Simulation summary

Within r2SCAN, LaTi2Ga4 in I4/mmm (remark: metallic, and in good metals electrons carry most of the heat) is found to have a bulk/shear modulus ratio of 3.05, a longitudinal sound velocity of 4.51 km s⁻¹, a transverse sound velocity of 2.15 km s⁻¹, an average speed of sound of 2.42 km s⁻¹, a ΘD of 271 K and a minimum lattice thermal conductivity of 0.69 W/m·K.